r2SCAN+D3(BJ) predicts that 3C-silicon carbide (F-43m) has an energy relative to the R3m structure of 0.12 meV/atom. GGA-PBEsol predicts that hexagonal SiGe (P6<sub>3</sub>/mmc) (remark: doubtful: it includes the strain energy of another functional's geometry) has an energy relative to the R3m structure of 261.9 meV/atom. MACE-MPA-0 (machine-learned potential) predicts that cubic gallium selenide (Fm-3m) (remark: doubtful: it includes the strain energy of another functional's geometry) has an energy relative to the R3m structure of 216.3 meV/atom. DFT-LDA predicts that hexagonal SiSn (P6<sub>3</sub>mc) (P63mc configuration 2 prior to optimization) (remark: doubtful: it includes the strain energy of another functional's geometry) has an energy relative to the R3m structure of 2.19 meV/atom. MACE-MPA-0 (machine-learned potential) gives CuAu-ordered GaAlN<sub>2</sub> an energy relative to the R3m structure of -0.73 meV/atom. MACE-MPA-0 (machine-learned potential) predicts that tetragonal BaTiO3 (P4mm) has an energy relative to the R3m structure of 3.65 meV/atom. GGA-PBEsol predicts that monoclinic potassium niobate (C2/m) has an energy relative to the R3m structure of 89.87 meV/atom. r²SCAN gives hexagonal GST124 (remark: doubtful: it includes the strain energy of another functional's geometry) an energy relative to the R3m structure of 129.4 meV/atom. DFT-LDA predicts that tetragonal copper(I) iodide has an energy relative to the R3m structure of -38.85 meV/atom. GGA-PBEsol predicts that wurtzite ZnS (P63mc) (started as wurtzite) has an energy relative to the R3m structure of 1.49 meV/atom. rev-vdW-DF2 predicts that orthorhombic InGaO<sub>2</sub> (Pna2<sub>1</sub>) has an energy relative to the R3m structure of -44.07 meV/atom.